DFT results

| formula | space group | theory | DFT band gap change on transformation to the α-NaFeO2-type structure [eV] | V(α-NaFeO2 type)/V(original phase) − 1 [%] |
|---|---|---|---|---|
| Zn2OSe | I-42d | the relaxation of a second structure type (r2SCAN) | -1.15 | -14.6 |
| Ga2GeSe | I-42d | the relaxation of a second structure type (r2SCAN) | -0.84 | -17.3 |